r2SCAN predicts that tetragonal CoNiSi$_4$ in P4/mmm has a linear thermal expansion coefficient α$_a$ at 300 K of 8.7 ppm/°C, an α$_b$ (300 K) of 8.7 ppm/°C and a linear thermal expansion coefficient along the c axis at 300 K of 7.6 ppm/°C.

r2SCAN+rVV10 gives rhombohedral Sn$_3$GeTe$_4$ in R3m a linear thermal expansion coefficient α$_a$ at 300 K of 22.0 ppm/°C, an α$_b$ (300 K) of 22.0 ppm/°C and a linear thermal expansion coefficient along the c axis at 300 K of -1.3 ppm/°C.

r2SCAN predicts that tetragonal EuFe$_2$As$_2$ in I4/mmm has a linear thermal expansion coefficient α$_a$ at 300 K of 14.2 ppm/°C, an α$_b$ (300 K) of 14.2 ppm/°C and a linear thermal expansion coefficient along the c axis at 300 K of 15.8 ppm/°C.

r2SCAN+rVV10 predicts that tetragonal Zn$_2$TeSe in P-4m2 has a linear thermal expansion coefficient α$_a$ at 300 K of 8.5 ppm/°C, an α$_b$ (300 K) of 8.5 ppm/°C and a linear thermal expansion coefficient along the c axis at 300 K of 7.2 ppm/°C.

r2SCAN predicts that orthorhombic ZrRhP in Pnma has a linear thermal expansion coefficient α$_a$ at 300 K of 9.2 ppm/°C, an α$_b$ (300 K) of 7.5 ppm/°C and a linear thermal expansion coefficient along the c axis at 300 K of 9.2 ppm/°C.

r2SCAN predicts that orthorhombic CuMgVO$_4$ in Cmcm has a linear thermal expansion coefficient α$_a$ at 300 K of 8.6 ppm/°C, an α$_b$ (300 K) of 15.0 ppm/°C and a linear thermal expansion coefficient along the c axis at 300 K of 15.2 ppm/°C.

r2SCAN gives orthorhombic YCoGe in Pnma a linear thermal expansion coefficient α$_a$ at 300 K of 10.6 ppm/°C, an α$_b$ (300 K) of 8.8 ppm/°C and a linear thermal expansion coefficient along the c axis at 300 K of 17.0 ppm/°C.

r2SCAN gives Sc5Ti3N8 in R-3m a linear thermal expansion coefficient α$_a$ at 300 K of 7.8 ppm/°C, an α$_b$ (300 K) of 7.8 ppm/°C and a linear thermal expansion coefficient along the c axis at 300 K of 7.2 ppm/°C.